r²SCAN predicts that hexagonal Sc4As3Te (P63/mmc) has a Sc–As nearest-neighbor distance of 2.67 Å and a Sc–Te nearest-neighbor distance of 2.98 Å.
r²SCAN predicts that rhombohedral SrRhCuZn (R3m) has a Rh–Zn nearest-neighbor distance of 2.50 Å, a Cu–Zn nearest-neighbor distance of 2.51 Å and a Sr–Cu nearest-neighbor distance of 2.94 Å.
r²SCAN+rVV10 gives monoclinic Fr5Sb2Br12 (C2/m) a Sb–Br nearest-neighbor distance of 2.69 Å and a Fr–Br nearest-neighbor distance of 3.62 Å.
r²SCAN gives triclinic Ba2PdH2S10O34 (P-1) a H–O nearest-neighbor distance of 1.01 Å, a S–O nearest-neighbor distance of 1.42 Å, a Pd–O nearest-neighbor distance of 2.02 Å and a Ba–O nearest-neighbor distance of 2.73 Å.
r²SCAN predicts that monoclinic Ag2Cu2F7 (C2/m) has a Cu–F nearest-neighbor distance of 1.85 Å and an Ag–F nearest-neighbor distance of 2.21 Å.
r²SCAN+rVV10 predicts that orthorhombic tellurium (Cmmm) has a Te–Te nearest-neighbor distance of 2.77 Å.
r²SCAN+rVV10 predicts that tetragonal Cs2PaI5Cl (I4mm) has a Pa–Cl nearest-neighbor distance of 2.60 Å, a Pa–I nearest-neighbor distance of 3.01 Å and a Cs–I nearest-neighbor distance of 4.10 Å.
r²SCAN predicts that tetragonal ordered AuIn0.5Al1.5 (P-4m2) has an Au–Al nearest-neighbor distance of 2.59 Å and an Au–In nearest-neighbor distance of 2.74 Å.
r²SCAN gives orthorhombic Y3Rh4Si4 (Immm) a Si–Si nearest-neighbor distance of 2.35 Å, a Rh–Si nearest-neighbor distance of 2.37 Å and an Y–Si nearest-neighbor distance of 3.06 Å.
r²SCAN gives monoclinic YMg5Sn6 (C2/m) a Mg–Sn nearest-neighbor distance of 2.98 Å and an Y–Sn nearest-neighbor distance of 3.13 Å.
r²SCAN predicts that rhombohedral Li3Al3SiO8 (R-3m) has a Si–O nearest-neighbor distance of 1.80 Å, an Al–O nearest-neighbor distance of 1.88 Å and a Li–O nearest-neighbor distance of 2.09 Å.
r²SCAN predicts that BaRhRuO6 (P312) has a Ru–O nearest-neighbor distance of 1.92 Å, a Rh–O nearest-neighbor distance of 1.96 Å and a Ba–O nearest-neighbor distance of 2.68 Å.
r²SCAN+rVV10 predicts that triclinic Tb6OsI10 (P-1) has a Tb–Os nearest-neighbor distance of 2.66 Å and a Tb–I nearest-neighbor distance of 3.01 Å.
r²SCAN predicts that YAgAl (C2/m) has an Ag–Al nearest-neighbor distance of 2.62 Å and an Y–Ag nearest-neighbor distance of 3.12 Å.
r²SCAN+rVV10 predicts that monoclinic potassium germanium tribromide (P21/m) has a Ge–Br nearest-neighbor distance of 2.49 Å and a K–Br nearest-neighbor distance of 3.33 Å.
r²SCAN+rVV10 predicts that hexagonal Cs6K3GaSb4 (P63/mmc) has a Ga–Sb nearest-neighbor distance of 2.65 Å, a K–Sb nearest-neighbor distance of 3.57 Å and a Cs–K nearest-neighbor distance of 3.74 Å.
r²SCAN+rVV10 predicts that Rb4U3PuTe8 (R-3m) has a Pu–Te nearest-neighbor distance of 3.18 Å, a U–Te nearest-neighbor distance of 3.18 Å and a Rb–Te nearest-neighbor distance of 3.63 Å.
r²SCAN gives monoclinic Sr3Zn4Ge2 (C2/m) a Zn–Ge nearest-neighbor distance of 2.52 Å, a Sr–Ge nearest-neighbor distance of 3.32 Å and a Sr–Zn nearest-neighbor distance of 3.33 Å.
r²SCAN+U predicts that triclinic KNpSn2Cl8 (P-1) has a Sn–Cl nearest-neighbor distance of 2.52 Å, a Np–Cl nearest-neighbor distance of 2.75 Å and a K–Cl nearest-neighbor distance of 3.10 Å.
r²SCAN+rVV10 gives monoclinic RbAmPS4 (P21/m) a P–S nearest-neighbor distance of 2.03 Å, an Am–S nearest-neighbor distance of 2.93 Å and a Rb–S nearest-neighbor distance of 3.38 Å.
r²SCAN+rVV10 gives monoclinic Ru(NH3)2(NO)Cl3 (P21/c) a N–H nearest-neighbor distance of 1.02 Å, an O–N nearest-neighbor distance of 1.14 Å, a Ru–N nearest-neighbor distance of 1.72 Å, a H–Cl nearest-neighbor distance of 2.24 Å and a Ru–Cl nearest-neighbor distance of 2.36 Å.
r²SCAN predicts that rhombohedral La3Pd7Cu2 (R-3m) has a Pd–Cu nearest-neighbor distance of 2.59 Å, a Pd–Pd nearest-neighbor distance of 2.72 Å, a La–Pd nearest-neighbor distance of 3.13 Å and a La–Cu nearest-neighbor distance of 3.15 Å.
r²SCAN+U predicts that triclinic Sr5La3Mn4W4O24 (P1) has a W–O nearest-neighbor distance of 1.90 Å, a Mn–O nearest-neighbor distance of 2.10 Å, a La–O nearest-neighbor distance of 2.39 Å and a Sr–O nearest-neighbor distance of 2.48 Å.
r²SCAN gives tetragonal ordered Mg0.5Zn0.5Zr2 (P4/mmm) a Zr–Zn nearest-neighbor distance of 2.90 Å, a Zr–Zr nearest-neighbor distance of 3.15 Å and a Mg–Mg nearest-neighbor distance of 3.21 Å.
r²SCAN gives tetragonal Nb14FeIr (P4/mmm) a Nb–Fe nearest-neighbor distance of 2.80 Å, a Nb–Nb nearest-neighbor distance of 2.80 Å and a Nb–Ir nearest-neighbor distance of 2.81 Å.
r²SCAN+rVV10 gives tetragonal Tl4GaI5 (I4) a Ga–I nearest-neighbor distance of 3.28 Å and a Tl–I nearest-neighbor distance of 3.44 Å.
r²SCAN gives tetragonal K2RaIrO4 (I-4m2) an Ir–O nearest-neighbor distance of 1.91 Å, a K–O nearest-neighbor distance of 2.59 Å and a Ra–O nearest-neighbor distance of 2.90 Å.
r²SCAN+rVV10 predicts that CsTlCeBr6 (P-31c) has a Ce–Br nearest-neighbor distance of 2.79 Å, a Tl–Br nearest-neighbor distance of 3.26 Å and a Cs–Br nearest-neighbor distance of 3.55 Å.
r²SCAN predicts that tetragonal Y2MgGeC (P4/mmm) has a Mg–C nearest-neighbor distance of 2.14 Å, an Y–C nearest-neighbor distance of 2.43 Å and an Y–Ge nearest-neighbor distance of 3.24 Å.
r²SCAN+rVV10 predicts that tetragonal Ba2Sc2Bi2As (I4/mmm) has a Sc–As nearest-neighbor distance of 2.54 Å, a Ba–As nearest-neighbor distance of 3.13 Å and a Sc–Bi nearest-neighbor distance of 3.30 Å.
r²SCAN gives monoclinic Sc4SbAsSe2 (P2/m) a Sc–As nearest-neighbor distance of 2.72 Å, a Sc–Se nearest-neighbor distance of 2.74 Å and a Sc–Sb nearest-neighbor distance of 2.84 Å.
r²SCAN+rVV10 predicts that tetragonal CsAtF (I4/mmm) has an At–F nearest-neighbor distance of 2.66 Å and a Cs–F nearest-neighbor distance of 2.89 Å.